Computed values

r2SCAN predicts that a dilute P solute in Zr3Ge (P42/n) (remark: it replaces Ge) has an enthalpy of dissolution per solute atom at saturation of -0.02 eV and a volume change ΔV of -5.6 Å³ per solute atom.
r2SCAN predicts that the (100) surface of Ni3B (Pnma) (ending in Ni over B) has a work function of 4.94 eV.